cyclopentadiene molecule adsorbed on the (111) face of copper | rev-vdW-DF2 | nearest-neighbour C_ads–Cu_surf distance 2.29 angstrom | r_max(C–C), adsorbate-internal bonds 1.51 angstrom